DFT results

Zr2V3Cr (space group R-3m) by PBEsol -> electronic density of states near the Fermi level (within about 0.2 eV) 1.466 states/eV per atom, Voigt–Reuss–Hill shear modulus 28.82 GPa, VRH Young's modulus 81.60 GPa, C11 194.5 GPa, C12 129.7 GPa, C13 149.6 GPa